Calculated properties

Task: estimate the HSE06 ΔSCF on r2SCAN+rVV10 geometries result for a surface O atom (bonded to Si, and to C of the adsorbate; 2.2 Å below the adsorbate-free surface's top heavy atom) beside reacted MeCHO (inserted into a surface Si-O bond) on a-SiO2 (4.1 OH/nm²) (at a coverage of 0.69/nm²) (remark: its lab check passed, but had no case like this; one small patch, and a learned potential made the glass; the surface is metastable, as it has a lower form; other products may be lower).
Answer: O 1s binding energy (referenced to the vacuum level of the adsorbate-free surface, calibrated to one measured line) 538.15 eV and O 1s BE shift from the substrate signal -0.02 eV